Simulation summary

[r2SCAN meta-GGA] WMoB2 [I41md], (110) surface: surface formation energy = 2.66 J/m^2
[r²SCAN+rVV10] (100)-oriented PdIn2I8 surface [C2/m, monoclinic]: surface formation energy = 0.16 J/m^2